DFT results

InAl3As4 in I4/mmm, (100) surface, 8.1 Å film
functional: LDA
work function φ: 4.85 eV

ScZnAlO4 in Imma
functional: SevenNet-l3i5 (machine-learned potential)
Voigt–Reuss–Hill shear modulus: 78.60 GPa
E_VRH: 203.3 GPa

Ge5Si in Imm2, (100) surface plane, film thickness: 4.0 Å, termination: H
functional: HSE06
theoretical minimum direct energy gap: 2.891 eV

La2Zn6Pb3Si in P-6m2
functional: r2SCAN
mean density of states in a window of roughly ±0.4 eV centred on E_F: 0.459 states/eV per atom

PdTa2S5Se in Cm
functional: rVV10
remark: doubtful: it includes the strain energy of another functional's geometry
heat of formation: -0.87 eV atom⁻¹

ordered NiGe0.5Si0.5 in Pmn2_1
functional: PBEsol
mean density of states in a window of roughly ±0.2 eV centred on E_F: 0.260 states/eV per atom

CaSb2, slab cut parallel to the (010) plane, about 9 Å thick, with barium in place of the outermost calcium
functional: PBE
average nearest-neighbor distance: 3.042 Å
geometric thickness (center to center of the outermost atoms): 7.381 Å
substituent–host nearest-neighbor distance in the film: 3.456 Å

TaNbN in P3m1, (11-20) surface, 4.6 Å film
functional: r2SCAN
remark: doubtful: it includes the strain energy of another functional's geometry
surface energy γ: 2.73 J/m²